crystal & space group & case & theory & remark & result \\
\hline
atomic boron on W(110) & - & B at 1.8 at./nm², strongest binding site & BEEF-vdW on rescaled rev-vdW-DF2 geometries & the same calculation in rev-vdW-DF2 missed its lab check on pure metals & Ead of B with μ_B = E(BH₃) − (3/2) E(H₂) (gas-phase molecules, negative if exothermic) -1.04 eV \\
TiN & Fm-3m & ordered alloy with Mn on 1 of 8 Ti sites, neutral Ti7MnN8 cell of symmetry Fm-3m, in tension along [100], other stresses relaxed & GGA-PBEsol & - & tensile Cauchy stress σ at a strain of 1% 3.75 GPa; tensile Cauchy stress σ at a strain of 2.5% 8.64 GPa; tensile Cauchy stress σ at a strain of 5% 16.4 GPa; tensile Cauchy stress σ at a strain of 7.5% 22.6 GPa; tensile Cauchy stress σ at a strain of 10% 26.7 GPa; tensile Cauchy stress σ at a strain of 12.5% 29.0 GPa \\
elementary step Al(CH₃)Cl* → AlCl* + CH₃* over the Al termination of Al₃Ta(110) in the presence of preadsorbed carbon (9.3 atoms/nm²) & - & supercell area of 1.4 nm² & harmonic transition-state theory on r2SCAN+rVV10//rev-vdW-DF2 & the same calculation in rev-vdW-DF2 missed its lab check on clean surfaces' barriers; the surface itself rearranges; the layer rearranges into a higher form than its reference, and a lower one may exist; an adsorbed state may be short-lived; the layer has a lower arrangement that the search missed; the search may have missed a lower arrangement of the layer; may include a further rebuilding of the surface; only an estimate, as no saddle converged; may be too fast, as any rise to the separated fragments isn't counted & log₁₀ of the forward rate constant kf (s⁻¹) at 200 °C 9.7; log₁₀ of the forward rate constant kf (s⁻¹) at 300 °C 10.2; log₁₀ of the forward rate constant kf (s⁻¹) at 400 °C 10.5 \\
wurtzite AlN & P63mc & Ni on Al's site, charge 0, spin 3/2, about C3v symmetry, nucleus: N with 3 Al at 1.88 Å and 1 Ni at 1.95 Å, 1.95 Å from the atom with the most spin, mean of 4 alike & HSE & - & ¹⁴N HFC principal value Aii (lowest in magnitude) 5.49 MHz; intermediate-magnitude principal value of the ¹⁴N hyperfine tensor 5.85 MHz; principal ¹⁴N hyperfine coupling constant of largest magnitude 13.4 MHz; core-polarization contribution to the ¹⁴N isotropic hyperfine coupling constant -3.43 MHz \\
bare amorphous InGaZnO4 & - & etch step COF2(g) → COF (on 1 Ga and 1 O) + F (on 2 Zn), with the surface's O-Ga and In-O formed (COF2 breaking its C-F bond), 1.16 nm² cell & RPBE//r2SCAN+rVV10 & not checked against measurements; a higher saddle may lie on the way; one patch of a glass that a learned potential made; the path starts from an adduct; the saddle covers only a later part of the step; the saddle covers only part of the step & back-reaction barrier 1.08 eV \\
gaseous ScCl2 & - & name: scandium dichloride & G0W0@ωB97X-D3(BJ)//ωB97X-D3(BJ) & not checked against measurements & binding energy of occupied level 1, counted from the highest, with levels of like energy grouped 7.4 eV; binding energy of occupied level 2, counted from the highest, with levels of like energy grouped 11.5 eV; binding energy of occupied level 3, counted from the highest, with levels of like energy grouped 11.7 eV; binding energy of occupied level 4, counted from the highest, with levels of like energy grouped 12.7 eV; binding energy of occupied level 5, counted from the highest, with levels of like energy grouped 23.7 eV; binding energy of occupied level 6, counted from the highest, with levels of like energy grouped 38.1 eV \\
HZO & Pc & La–vacancy complex (La_Zr–V_O), on the O sublattice with 1 Hf and 2 Zr neighbours, average bond length 2.11 Å, total magnetization 0 μB for q = +1 and 1 μB for q = 0 & HISS & such barriers missed their lab check, and real ones can be far lower & classical electron capture barrier at charge +1 from the configuration coordinate diagram 0.11 eV; electron capture barrier from Marcus theory (initial charge state +1) 0.11 eV \\
substitutional Sr on the Pb site at the 180° domain wall lying in the (110) plane of tetragonal PbTiO₃ & - & biaxially clamped to SrTiO₃ along a and b, defect charge state 0, located at (0, 0, 0) of the paraelectric parent cell, periodic wall area 91 Å² per defect & r2SCAN+rVV10 & not checked against measurements & activation energy for the domain wall to step through the defect (easier direction) 0.293 eV; barrier to the wall stepping through the defect in the less favorable direction 0.295 eV; overall migration barrier of the domain wall past the defect in the easier direction 0.435 eV; maximum cumulative energy rise as the domain wall passes the defect, harder direction 0.435 eV; domain-wall motion barrier without the defect, for the same wall area 0.339 eV \\